Calculated properties

According to DFT-HSE06, the (001) surface of Pd3AsSe in C2/m (19.2 Å film) has a work function Φ of 4.92 eV.

According to DFT-r2SCAN, the (100) orthorhombic Pb₂SnS₃ surface in Immm, orthorhombic (film thickness 6.2 Å) has a work function Φ of 4.24 eV.

According to WC, the (101) tetragonal Ba₂CaCu₂ZnO₆ surface in P4/mmm, tetragonal (film thickness 7.3 Å) has a work function Φ of 3.71 eV.

At the DFT-r2SCAN level, the (110) tetragonal LaCoPdP₂ surface in P4/nmm, tetragonal (film thickness 4.1 Å) shows a work function Φ of 3.35 eV.

According to DFT-PBEsol, a (001) film of Ge3Te4 (about 12 Å thick, with Se for the outermost Te) has a work function Φ of 5.09 eV.

According to DFT-r2SCAN, the (110) surface of VW2GeSi5 in I4mm (4.5 Å film) has a work function Φ of 4.47 eV.

At the DFT-HSE06 level, the (10-10) hexagonal CaMg₃ surface in P6₃/mmc, hexagonal (film thickness 11.7 Å) shows a work function Φ of 2.93 eV.

At the r²SCAN+rVV10 level, the (010) orthorhombic VCr surface in Cmmm, orthorhombic (film thickness 10.4 Å) shows a work function Φ of 5.08 eV.

At the DFT-HSE06 level, the (110) tetragonal Ti₂Pd₃Ag surface in P4/mmm, tetragonal (film thickness 8.0 Å) shows a work function Φ of 4.24 eV.

At the DFT-r2SCAN level, the (101) tetragonal Co₃PdNi₂ surface in P4/mmm, tetragonal (film thickness 7.3 Å) shows a work function Φ of 4.52 eV.

According to OFR2, a sheet of Bi3S4 in R-3m (2 layers) (remark: doubtful) has a work function Φ of 4.70 eV.

According to DFT-PBEsol, the (101) tetragonal TaCu₅ surface in P4/mmm, tetragonal (film thickness 5.2 Å) has a work function Φ of 4.64 eV.

According to DFT-PBEsol, a sheet of VMn3Te8 has a work function Φ of 4.63 eV.

According to DFT-HSE06, the (101) tetragonal PtAu₄ surface in I4/m, tetragonal (film thickness 6.9 Å) (remark: doubtful) has a work function Φ of 5.20 eV.

According to DFT (LDA), the (010) orthorhombic Sc₃NiCu₂ surface in Cmmm, orthorhombic (film thickness 20.2 Å) has a work function Φ of 3.69 eV.

According to TM, the (100) tetragonal YRhNiB₂C surface in I-4m2, tetragonal (film thickness 5.4 Å) has a work function Φ of 4.14 eV.

According to DFT-r2SCAN, the (001) monoclinic Ag₄Zn₂Ga₅ surface in C2/m, monoclinic (film thickness 12.6 Å) has a work function Φ of 4.39 eV.

At the r²SCAN+rVV10 level, the (001) surface of CaNi2In2 in C2/m (9.7 Å film) shows a work function Φ of 4.11 eV.

At the v2-sregTM level, a (110)-oriented film of CrRuIrGa (thickness ~10 Å, Mo replacing the outermost Cr atoms) shows a work function Φ of 4.81 eV.

According to DFT-HSE06, the (110) monoclinic Ag₃Al₇ surface in C2/m, monoclinic (film thickness 5.8 Å) has a work function Φ of 4.08 eV.

According to DFT-r2SCAN, the (11-20) hexagonal V₂AlN surface in P6₃/mmc, hexagonal (film thickness 5.7 Å) has a work function Φ of 3.81 eV.

According to HISS+SOC, a (100)-oriented film of LaNiCuSi₂ (≈8-Å-thick layer with the outermost Cu substituted by Au, indices in the ordered crystal's lattice basis) has a work function Φ of 4.02 eV.

At the DFT-r2SCAN level, the (110) tetragonal ordered TaW₀.₈Mo₀.₂ surface in P4/mmm, tetragonal (film thickness 9.1 Å) shows a work function Φ of 4.81 eV.

At the DFT-r2SCAN level, the (11-20) rhombohedral Y₃C surface in R-3m, rhombohedral (film thickness 8.9 Å) shows a work function Φ of 2.94 eV.